Simulation summary

In2Se, film, in (001) orientation,, about 9 Å thick | r²SCAN | work function Φ 3.94 eV
Nb3Mo2 (space group I4/mmm), neutral Nb vacancy (V_Nb) (14-fold site), 25-atom cell | rev-vdW-DF2 | density of electronic states g(E) within roughly 0.4 eV on either side of the Fermi level 0.905 states/eV per atom
NbRh (space group P4/mmm), Rh-site Cu (Cu_Rh), 1 in 16 | r2SCAN+SOC | density of electronic states g(E) within roughly 0.4 eV on either side of the Fermi level 0.825 states/eV per atom
Zr4GaPN2 (space group P-6m2), neutral P vacancy (V_P), 32-atom cell, from the pure elements | HSE (remark: doubtful: it includes the strain energy of another functional's geometry) | formation enthalpy 3.28 eV
Co5Se8 (space group I-4m2), neutral Se vacancy (V_Se) (3-fold site), 26-atom cell | GGA-PBEsol | density of electronic states g(E) within roughly 0.4 eV on either side of the Fermi level 0.659 states/eV per atom
Ir2Co, film, in (110) orientation,, about 9 Å thick ({100} on the underlying cubic axes), with Ni for the outermost Co | r²SCAN (remark: doubtful) | work function Φ 5.34 eV
(100) CaAg2GaS4 surface (space group I-42m), 13.6 Å film | LDA | density of electronic states g(E) within roughly 0.2 eV on either side of the Fermi level 0.391 states/eV per atom
In5AlAs4Sb2 (space group P3m1) | r²SCAN | lattice parameter along the a axis 4.359 Å | cell parameter along the c axis 21.66 Å
MgAu2O4 (space group C2/c) | optB88-vdW | calculated largest spacing between adjacent energy levels near the Fermi level 1.698 eV | calculated gap between the highest occupied and lowest unoccupied levels 1.698 eV
RuZn4 (space group I4/m) | HISS | calculated energy gap 0.00 eV
Y5AuCu4 (space group P4/mmm) | GGA-PBEsol | formation enthalpy -0.35 eV atom⁻¹
In5PAs4 (space group Imm2), (100) surface, 4.3 Å film | MS0 (remark: doubtful: it includes the strain energy of another functional's geometry) | surface formation energy 0.46 J m⁻²
TiMo2TaSi4 (space group Pmm2), neutral Mo-on-Ti antisite, 32-atom cell | HSE | density of electronic states g(E) within roughly 0.4 eV on either side of the Fermi level 0.376 states/eV per atom
MnAgAl2 (space group P4/mmm) | MS-B86bl | density of electronic states g(E) within roughly 0.2 eV on either side of the Fermi level 0.379 states/eV per atom | ⟨vF⟩ 5.486 10⁵ m/s | spin polarisation near the Fermi level 12.90 % | highest spin magnetic moment among all atomic sites 2.656 μ_B
CdSnSeTe (space group R3m) | rev-vdW-DF2 (remark: without LO-TO splitting) | highest optical phonon frequency at Γ 169 1/cm
Cu7Zn2 (space group P-62m) | GGA-PBEsol | formation enthalpy -0.02 eV atom⁻¹
(11-20) Ru5Ni3 surface (space group P-6m2), 4.0 Å film | r²SCAN | surface formation energy 2.98 J m⁻²
Ca2Au3Sn2 (space group C2/m), neutral Sn vacancy (11-fold site), 42-atom cell, from the pure elements | N12 (remark: doubtful: it includes the strain energy of another functional's geometry) | formation enthalpy 2.24 eV
Fe5As4 (space group Imm2) | PET-OMat-S (machine-learned potential) | polycrystalline shear modulus in the Voigt-Reuss-Hill approximation 58.69 GPa | Hill Young's modulus EH 152.9 GPa | highest Gamma-point phonon wavenumber of the calculated cell 295.9 1/cm | isotropic Poisson ratio (VRH) 0.302 | aggregate compressional wave velocity VP 5.188 km s⁻¹ | polycrystalline shear wave velocity 2.761 km s⁻¹
Y2NiF8 (space group C2/m), neutral interstitial Xe (Xe_i), 33-atom cell | r²SCAN | net μ_spin per cell 6 μ_B | highest spin magnetic moment among all atomic sites 1.752 μ_B
(001) Cr2Al3 surface (space group P4_132), 11.3 Å film | GGA-PBEsol (remark: doubtful) | average nearest-neighbour interatomic distance 2.500 Å | extent of the slab's atomic coordinates along the surface normal 10.70 Å | minimum atomic pair distance r_min 2.237 Å
ilmenite-type ZnSnO3 (space group R-3), (11-20) surface, 10.6 Å film | LDA (remark: doubtful: it includes the strain energy of another functional's geometry) | surface formation energy 1.48 J m⁻²
V5S8 (space group C2/m), Ga substituting for S (site 2 of 3), 1 in 16 | GGA-PBEsol (remark: doubtful: it relaxed to a cell whose proportions differ from the given one's by over 8%) | density of electronic states g(E) within roughly 0.4 eV on either side of the Fermi level 0.629 states/eV per atom | spin polarisation near the Fermi level 12.78 % | net μ_spin per cell 2.436 μ_B | highest spin magnetic moment among all atomic sites 1.289 μ_B
CaHfN2 (space group R-3m) | GGA-PBEsol | atomic volume 12.7 Å³/atom